r2SCAN gives interstitial C near the interface between nitrided SiO2 and the (11-20) face of 4H-SiC (5.3 Å into the amorphous SiO2 from interface 2, bonded to 1 O + 1 Si at charge +2, bonded to 1 O + 2 Si at charge -1) (remark: one site in one model; one charge is only metastable; includes a wider rearrangement of the stack; the same calculation in HSE06 missed its lab check) a (+2/+1) charge transition level above the VBM of 4H-SiC of -0.35 eV, a (+2/0) charge transition level above the VBM of 4H-SiC of -0.24 eV, a (+1/0) charge transition level above the VBM of 4H-SiC of -0.12 eV and a (0/-1) charge transition level above the VBM of 4H-SiC of 2.88 eV.